Simulation summary

In4NSb3 (Pmm2) was studied in DFT (r2SCAN), where its E_form equals 0.0 eV atom⁻¹.
SrMg2PAs (P3m1) was studied in PET-OMat-S (machine-learned potential), where its E_form equals -1.0 eV atom⁻¹.
ZrVSn (I4/mmm) was studied in DFT (r2SCAN), where its E_form equals -0.3 eV atom⁻¹.
Within OFR2, Ti2InSb3 (P-4m2) is found to have an E_form of -0.3 eV atom⁻¹.
InGa2AlO6 (R-3) was studied in MACE-MPA-0 (machine-learned potential), where its E_form equals -2.1 eV atom⁻¹.
BaAuIn3 (I4mm) was studied in DFT (PBEsol), where its E_form equals -0.5 eV atom⁻¹.
Within hybrid DFT (HSE06), LiAg4Cl5 (I4/m) is found to have an E_form of -0.9 eV atom⁻¹.
HfZrSSe2Te (P1) was studied in r²SCAN+D3(BJ), where its E_form equals -1.5 eV atom⁻¹.
Ag2TeBr6 (R-3) was studied in rVV10, where its E_form equals -0.6 eV atom⁻¹.
Within SG4, Zn2Pb2Bi3As (C2) is found to have an E_form of 0.2 eV atom⁻¹.
FePdP (P4/nmm) was studied in SevenNet-l3i5 (machine-learned potential), where its E_form equals -0.6 eV atom⁻¹.
Within DFT (PBEsol), Mg2Y3Lu (P4/mmm) is found to have an E_form of 0.0 eV atom⁻¹.
anhydrous magnesium sulfate (Cmcm) was studied in DFT (PBEsol), where its E_form equals -2.1 eV atom⁻¹. When it is measured, the formation enthalpy is -1284.9 kJ/mol (298 K).
Ge4SeTe3 (Cmmm) was studied in DFT (PBEsol), where its E_form equals -0.1 eV atom⁻¹.
Within WC, Sr3CaZn2 (P4/mmm) is found to have an E_form of -0.1 eV atom⁻¹.
Within rev-vdW-DF2, HfZr2N (Immm) (remark: doubtful: it includes the strain energy of another functional's geometry) is found to have an E_form of -1.0 eV atom⁻¹.